Formula & Space group & Case & Method & Remark & Result \\
\hline
NiCuIn$_{4}$ & - & (101)-oriented slab, about 7 Å thick ({111} on the underlying cubic axes), with Al for the outermost In & HISS & - & calculated VBM–CBM gap 0.00 eV \\
scheelite-type ScVO4 & I41/a & Hf substituting for V, 1 in 10 & r²SCAN+rVV10 & - & net μ$_{spin}$ per cell 1 μB; highest spin magnetic moment among all atomic sites 0.111 μB \\
Sc$_{2}$MnS$_{4}$ & C2/m & substitutional gold on the manganese site, 1 in 4 & PET-OMat-S (machine-learned potential) & - & energy of substitution 1.78 eV \\
SrCa$_{2}$Au$_{3}$(1 0 1) slab & P4/mmm & 6.9 Å film & r²SCAN & - & E$_{surf}$ 0.78 J m⁻² \\
In$_{5}$Sn$_{2}$Bi$_{4}$(1 0 0) slab & P2/m & 8.3 Å film & GGA-PBEsol & - & ⟨d$_{NN}$⟩ 3.064 Å; slab thickness between the outermost nuclei 6.394 Å; shortest interatomic distance 2.885 Å \\
A15 Ti$_{3}$Ir & Pm-3n & substitutional antimony on the titanium site, 1 in 24 & GGA-PBEsol & - & energy of substitution -0.21 eV \\
InAl3As2P2 & Pmm2 & - & MS2 & doubtful: it includes the strain energy of another functional's geometry & mixing energy relative to InAl$_{3}$As$_{4}$ and InAl$_{3}$P$_{4}$ in the Pmm2 structure 8.508 meV/atom \\
Ba$_{8}$CuGa$_{2}$(0 0 1) slab & C2/m & 15.0 Å film & GGA-PBEsol & - & work function φ 2.25 eV \\
ZrNiGa & P-62m & - & PET-MAD-S 1.6 (machine-learned potential) & - & cell volume per atom 15.6 Å^3/atom \\
BaSrHfSe$_{4}$ & Pm & - & HSE & doubtful: the cell and its end members may not have kept one structure & mixing energy relative to Ba$_{2}$HfSe$_{4}$ and Sr$_{2}$HfSe$_{4}$ in the P21/m structure 10.39 meV/atom \\
Ca$_{5}$S$_{4}$Se & C2/m & - & GGA-PBEsol & - & hole effective mass (harmonic mean over directions) 0.494 m0 \\
plutonium(0 1 0) slab & Fddd & 12.4 Å film & r²SCAN+SOC & - & work function φ 3.16 eV \\
Y$_{3}$Ru$_{2}$Au(1 1 0) slab & P4/mmm & 12.0 Å film & HISS & - & calculated VBM–CBM gap 0.00 eV \\
InGaAlN$_{3}$ & Cc & substitutional mercury on the indium site, 1 in 6 & DFT-LDA & doubtful: it includes the strain energy of another functional's geometry & energy of substitution 3.47 eV \\
HfTa2C2 & Immm & - & vdW-DF3-opt1 & - & mean density of states in a window of roughly ±0.2 eV centred on E$_{F}$ 0.304 states/eV per atom \\
Co$_{4}$Pd & P-3m1 & - & GGA-PBEsol & - & shear sound speed (polycrystalline) 3.248 km/s; Debye temperature from elastic constants 480.2 K \\
Nb$_{3}$Ir & Pm-3n & - & r²SCAN-L & - & mean density of states in a window of roughly ±0.4 eV centred on E$_{F}$ 0.747 states/eV per atom \\
SrAuCuSi2 & I-4m2 & (100) surface, 8.5 Å film & PET-OMAD-S (machine-learned potential) & - & E$_{surf}$ 1.02 J m⁻² \\
VCoSi & P-62m & neutral V-on-Co antisite, 27-atom cell & GGA-PBEsol & - & average outward movement of the atoms coordinating the defect site 0.010 Å; largest atomic shift in the host crystal 0.267 Å \\
Ni$_{4}$ZnO$_{5}$ & - & (001)-oriented slab, about 7 Å thick ({110} on the underlying cubic axes) & TM & not the ground state & mean density of states in a window of roughly ±0.2 eV centred on E$_{F}$ 0.461 states/eV per atom; spin polarisation near the Fermi level -18.06 %; highest spin magnetic moment among all atomic sites 1.416 μB \\
RuAl$_{2}$ & I4/mmm & substitutional rhenium on the aluminum site, 1 in 18 & r²SCAN & - & energy of substitution 2.30 eV \\
ScTl$_{5}$S$_{4}$ & C2/m & atomically thin sheet, 2 layers & HSE & - & calculated minimum direct energy gap 2.024 eV \\
Sr$_{2}$Rh$_{2}$Ga$_{3}$ & C2/m & substitutional nickel on the rhodium site, 1 in 8 & GGA-PBEsol & - & mean density of states in a window of roughly ±0.4 eV centred on E$_{F}$ 0.457 states/eV per atom \\
Sc$_{4}$ZrN$_{4}$(1 0 1) slab & I4/m & 11.4 Å film & r²SCAN & - & work function φ 2.98 eV \\
MgZr$_{3}$Ti$_{2}$(1 1 0) slab & P4/mmm & 6.4 Å film & HSE & - & calculated VBM–CBM gap 0.00 eV \\
Rb$_{2}$ReI$_{6}$(1 1 1) slab & Fm-3m & 19.4 Å film & HSE12 & not the ground state & calculated VBM–CBM gap 2.51 eV \\
BaCaZnSb$_{2}$ & Cmc2$_{1}$ & neutral zinc vacancy, 30-atom cell, from the pure elements & GGA-PBEsol & - & formation energy E$_{f}$ 1.51 eV \\
Al$_{2}$S$_{2}$Te & C2/m & - & r²SCAN+D3(BJ) & - & ΔH$_{f}$ -0.96 eV atom⁻¹ \\
HfPdZn$_{4}$ & P4/mmm & neutral palladium-on-zinc antisite (8-fold site), 24-atom cell & HSE & - & mean density of states in a window of roughly ±0.4 eV centred on E$_{F}$ 0.383 states/eV per atom \\
CuCd$_{2}$GaTe$_{3}$S & Cm & - & r²SCAN & - & hole effective mass (harmonic mean over directions) 0.265 m0; mixing energy relative to CuCd$_{2}$GaTe$_{4}$ and CuCd$_{2}$GaS$_{4}$ in the I-42m structure 22.65 meV/atom \\
MgCdZn$_{2}$Te$_{4}$ & Amm2 & substitutional mercury on the zinc site, 1 in 8 & r²SCAN & - & a-axis lattice constant 4.472 Å; b 8.932 Å; unit-cell edge length c 12.77 Å; mean distance between the dopant and its 4 nearest neighbours 2.837 Å; volume change per atom 1.331 % \\
NaH$_{2}$S$_{2}$O$_{4}$ & C2 & substitutional arsenic on the sulfur site (2-fold site), 1 in 8 & WC & - & calculated widest gap in the density of states around E$_{F}$ 2.369 eV; calculated occupied-unoccupied gap 0.883 eV \\